Calculated properties

Q: What does ωB97X-D3(BJ) give for the transition state of the gas-phase ligand exchange CrO2Cl2 + AlH(CH3)2 → CrH(O)2Cl + Al(CH3)2Cl (singlet path, step 1 of 2)?
A: The d(Cr–Cl) for the bond broken by the reaction is 2.16 angstrom, the bond order (Mayer) of the Cr–Cl bond broken on going from reactants to products is 0.91, the d(Al–H) for the bond broken by the reaction is 1.60 angstrom, the bond order (Mayer) of the Al–H bond broken on going from reactants to products is 0.88, the Cr–H separation for the bond created by the reaction is 2.88 angstrom and the MBO of the Cr–H bond that forms in the reaction is 0.07.